Computed values

DFT (r2SCAN) predicts that tetragonal Hf-Ti-Al compound Hf₁₂TiAl₃ (#123) has a lattice constant a of 4.344 Å and a lattice constant c of 17.36 Å.

DFT (r2SCAN) predicts that TiNb2Mo3 (P4/mmm) has a lattice constant a of 3.202 Å, a lattice constant c of 9.575 Å, a density of 8.822 g/cm³, a mean distance to the nearest neighbour of 2.766 Å and a shortest distance between two atoms of 2.762 Å.

DFT (r2SCAN) gives a substitutional P impurity at the As site (P_As) (3-fold site) in hexagonal MoNiAs (molybdenum nickel arsenide) (#189) (1 out of 9) a lattice constant a of 5.961 Å, a lattice constant c of 3.867 Å, a mean distance from the doped site to its 3 nearest neighbours of 2.208 Å and a change in volume per atom of -1.005 %.

DFT (r2SCAN) gives W substituting for Si in cubic CaSiO3 perovskite (Pm-3m) (1 in 8) a lattice constant a of 3.630 Å, a mean distance from the doped site to its 6 nearest neighbours of 1.956 Å and a change in volume per atom of 5.074 %.

DFT (r2SCAN) predicts that a substitutional Ti impurity at the vanadium site (Ti_V) (site 2 of 2) in monoclinic ordered VW₀.₅Mo₀.₅Si₄ (#10) (1 out of 4) has a lattice constant a of 6.342 Å, a lattice constant b of 3.178 Å, a lattice constant c of 8.450 Å, a mean distance from the doped site to its 10 nearest neighbours of 2.614 Å and a change in volume per atom of 1.288 %.

DFT (r2SCAN) gives monoclinic PdRb₂SSe (#8) a lattice constant a of 13.48 Å, a lattice constant b of 10.01 Å, a lattice constant c of 8.398 Å, a density of 4.593 g/cm³, a mean distance to the nearest neighbour of 2.821 Å and a β of the conventional cell of 97.58 °.

hybrid DFT (HSE06) predicts that MgCdTe2 (Cm) has a lattice constant a of 15.28 Å, a lattice constant b of 4.612 Å, a lattice constant c of 7.963 Å, a density of 4.712 g/cm³, a mean distance to the nearest neighbour of 2.808 Å and a β of the conventional cell of 100.1 °.

hybrid DFT (HSE06) gives a substitutional Y impurity at the Sc site (Y_Sc) (site 1 of 4) in tetragonal ordered Sc₀.₈₇₅In₀.₁₂₅N (#123) (14.3% Y substitution) a lattice constant a of 3.230 Å, a lattice constant c of 18.27 Å, a mean distance from the doped site to its 6 nearest neighbours of 2.338 Å and a change in volume per atom of 3.852 %.

DFT (r2SCAN) gives a substitutional Mn impurity at the Ti site (Mn_Ti) in L12 Rh₃Ti (1 out of 8) a lattice constant a of 3.819 Å, a mean distance from the doped site to its 12 nearest neighbours of 2.697 Å and a change in volume per atom of -0.110 %.

hybrid DFT (HSE06) gives P substituting for N (site 3 of 4) in Sr2NbN3 (C2/c) (1 in 12) a lattice constant a of 6.075 Å, a lattice constant b of 11.49 Å, a lattice constant c of 12.80 Å, a mean distance from the doped site to its nearest neighbour of 2.375 Å and a change in volume per atom of 5.377 %.

DFT (r2SCAN) predicts that ZrTiPd (I4mm) has a lattice constant a of 3.197 Å and a lattice constant c of 10.58 Å.

DFT (PBEsol) predicts that Sn2GeSe3 (P3m1) has a lattice constant a of 4.108 Å and a lattice constant c of 10.14 Å.

DFT (r2SCAN) gives cubic CoNiAs (cobalt nickel arsenide) (#216) a lattice constant a of 5.367 Å.

DFT (r2SCAN) predicts that a substitutional Zr impurity at the Ca site (Zr_Ca) in scheelite-type MoCaO₄ (1 out of 4) has a lattice constant a of 5.141 Å, a lattice constant c of 11.13 Å, a mean distance from the doped site to its 8 nearest neighbours of 2.233 Å and a change in volume per atom of -5.382 %.

DFT (r2SCAN) predicts that trigonal AuLaAsH (#156) has a lattice constant a of 4.370 Å and a lattice constant c of 4.558 Å.

DFT (PBEsol) predicts that trigonal Pt-Ni-Cu compound Pt₂NiCu₉ (#164) has a lattice constant a of 5.137 Å and a lattice constant c of 6.267 Å.